{"compound": "Ca3In2Sn", "space_group": "Cmmm", "method": "r2SCAN", "average atomic basin volume of calcium from Bader analysis [Å³]": 15.5, "average atomic basin volume of indium from Bader analysis [Å³]": 39.6, "average atomic basin volume of tin from Bader analysis [Å³]": 44.5}
{"compound": "LaY3Bi4", "space_group": "Cmmm", "method": "r²SCAN+rVV10", "average atomic basin volume of lanthanum from Bader analysis [Å³]": 24.1, "average atomic basin volume of yttrium from Bader analysis [Å³]": 17.8, "average atomic basin volume of bismuth from Bader analysis [Å³]": 45.5}
{"compound": "La2NiPt3Al4", "space_group": "P-4m2", "method": "r2SCAN", "average atomic basin volume of lanthanum from Bader analysis [Å³]": 21.1, "average atomic basin volume of nickel from Bader analysis [Å³]": 19.6, "average atomic basin volume of platinum from Bader analysis [Å³]": 32.6, "average atomic basin volume of aluminum from Bader analysis [Å³]": 7.9}
{"compound": "Sr2Mg3Ga2", "space_group": "C2/m", "method": "r2SCAN", "average atomic basin volume of strontium from Bader analysis [Å³]": 22.7, "average atomic basin volume of magnesium from Bader analysis [Å³]": 15.8, "average atomic basin volume of gallium from Bader analysis [Å³]": 48.6}
{"compound": "Mg3Hf2ZrN6", "space_group": "C2/m", "method": "r2SCAN", "average atomic basin volume of magnesium from Bader analysis [Å³]": 4.9, "average atomic basin volume of hafnium from Bader analysis [Å³]": 10.2, "average atomic basin volume of zirconium from Bader analysis [Å³]": 10.3, "average atomic basin volume of nitrogen from Bader analysis [Å³]": 15.0}
{"compound": "ZrTaRh2", "space_group": "Amm2", "method": "r2SCAN", "average atomic basin volume of zirconium from Bader analysis [Å³]": 13.0, "average atomic basin volume of tantalum from Bader analysis [Å³]": 14.8, "average atomic basin volume of rhodium from Bader analysis [Å³]": 20.2}
{"compound": "TiIrAuZn", "space_group": "P4mm", "method": "r2SCAN", "average atomic basin volume of titanium from Bader analysis [Å³]": 9.4, "average atomic basin volume of iridium from Bader analysis [Å³]": 19.8, "average atomic basin volume of gold from Bader analysis [Å³]": 21.0, "average atomic basin volume of zinc from Bader analysis [Å³]": 11.1}
{"compound": "CsTl6Bi2", "space_group": "P4/mmm", "method": "r²SCAN+rVV10", "average atomic basin volume of cesium from Bader analysis [Å³]": 39.8, "average atomic basin volume of thallium from Bader analysis [Å³]": 31.2, "average atomic basin volume of bismuth from Bader analysis [Å³]": 41.8}
{"compound": "Ac2NTeF", "space_group": "I-4m2", "method": "r²SCAN+rVV10", "average atomic basin volume of actinium from Bader analysis [Å³]": 24.3, "average atomic basin volume of nitrogen from Bader analysis [Å³]": 18.2, "average atomic basin volume of tellurium from Bader analysis [Å³]": 44.9, "average atomic basin volume of fluorine from Bader analysis [Å³]": 12.1}
{"compound": "SrY3In4", "space_group": "P4/mmm", "method": "r2SCAN", "average atomic basin volume of strontium from Bader analysis [Å³]": 19.6, "average atomic basin volume of yttrium from Bader analysis [Å³]": 19.2, "average atomic basin volume of indium from Bader analysis [Å³]": 36.5}
{"compound": "LaAgNb2O7", "space_group": "I-4m2", "method": "r2SCAN", "average atomic basin volume of silver from Bader analysis [Å³]": 24.3, "average atomic basin volume of lanthanum from Bader analysis [Å³]": 17.2, "average atomic basin volume of niobium from Bader analysis [Å³]": 9.3, "average atomic basin volume of oxygen from Bader analysis [Å³]": 14.5}
{"compound": "KHgAlBr4", "space_group": "Imma", "method": "r²SCAN+rVV10", "average atomic basin volume of potassium from Bader analysis [Å³]": 23.6, "average atomic basin volume of mercury from Bader analysis [Å³]": 44.6, "average atomic basin volume of aluminum from Bader analysis [Å³]": 5.4, "average atomic basin volume of bromine from Bader analysis [Å³]": 42.4}
{"compound": "C8H22I6N2Sn2", "space_group": "C2/c", "method": "r²SCAN+rVV10", "average atomic basin volume of nitrogen from Bader analysis [Å³]": 12.8, "average atomic basin volume of hydrogen from Bader analysis [Å³]": 5.8, "average atomic basin volume of tin from Bader analysis [Å³]": 26.7, "average atomic basin volume of carbon from Bader analysis [Å³]": 8.3, "average atomic basin volume of iodine from Bader analysis [Å³]": 50.0}
{"compound": "Ca2Pd2Ag3", "space_group": "C2/m", "method": "r2SCAN", "average atomic basin volume of calcium from Bader analysis [Å³]": 14.1, "average atomic basin volume of palladium from Bader analysis [Å³]": 25.8, "average atomic basin volume of silver from Bader analysis [Å³]": 21.8}
{"compound": "Cs2CoS2", "space_group": "Ibam", "method": "r²SCAN+rVV10", "average atomic basin volume of cesium from Bader analysis [Å³]": 37.5, "average atomic basin volume of cobalt from Bader analysis [Å³]": 12.5, "average atomic basin volume of sulfur from Bader analysis [Å³]": 32.9}
{"compound": "PrPd2Ga", "space_group": "Pnma", "method": "r2SCAN", "average atomic basin volume of praseodymium from Bader analysis [Å³]": 20.1, "average atomic basin volume of palladium from Bader analysis [Å³]": 21.2, "average atomic basin volume of gallium from Bader analysis [Å³]": 15.1}
{"compound": "Au4InBi", "space_group": "Cmcm", "method": "r2SCAN", "average atomic basin volume of gold from Bader analysis [Å³]": 21.2, "average atomic basin volume of indium from Bader analysis [Å³]": 19.0, "average atomic basin volume of bismuth from Bader analysis [Å³]": 22.9}
{"compound": "CsK2CuS2", "space_group": "Pnnm", "method": "r²SCAN+rVV10", "average atomic basin volume of cesium from Bader analysis [Å³]": 36.8, "average atomic basin volume of potassium from Bader analysis [Å³]": 21.9, "average atomic basin volume of copper from Bader analysis [Å³]": 26.4, "average atomic basin volume of sulfur from Bader analysis [Å³]": 37.2}
{"compound": "Ba(NH3)2Br2", "space_group": "R-3m", "method": "r²SCAN+rVV10", "average atomic basin volume of barium from Bader analysis [Å³]": 27.2, "average atomic basin volume of nitrogen from Bader analysis [Å³]": 16.8, "average atomic basin volume of hydrogen from Bader analysis [Å³]": 3.6, "average atomic basin volume of bromine from Bader analysis [Å³]": 36.7}
{"compound": "Y2CuGa", "space_group": "Fm-3m", "method": "r2SCAN", "average atomic basin volume of yttrium from Bader analysis [Å³]": 16.9, "average atomic basin volume of copper from Bader analysis [Å³]": 24.4, "average atomic basin volume of gallium from Bader analysis [Å³]": 29.7}
{"compound": "LiTi2I6", "space_group": "P-1", "method": "r²SCAN+U+rVV10", "average atomic basin volume of lithium from Bader analysis [Å³]": 4.1, "average atomic basin volume of titanium from Bader analysis [Å³]": 12.7, "average atomic basin volume of iodine from Bader analysis [Å³]": 45.8}
{"compound": "Y6AuTe2", "space_group": "P-62m", "method": "r²SCAN+rVV10", "average atomic basin volume of yttrium from Bader analysis [Å³]": 21.6, "average atomic basin volume of gold from Bader analysis [Å³]": 36.7, "average atomic basin volume of tellurium from Bader analysis [Å³]": 39.8}
{"compound": "Na2GaF5", "space_group": "Cmcm", "method": "r2SCAN", "average atomic basin volume of sodium from Bader analysis [Å³]": 8.7, "average atomic basin volume of gallium from Bader analysis [Å³]": 6.5, "average atomic basin volume of fluorine from Bader analysis [Å³]": 16.5}
{"compound": "Ge2As2Te5", "space_group": "P-3m1", "method": "r²SCAN+rVV10", "average atomic basin volume of germanium from Bader analysis [Å³]": 19.6, "average atomic basin volume of arsenic from Bader analysis [Å³]": 21.0, "average atomic basin volume of tellurium from Bader analysis [Å³]": 32.9}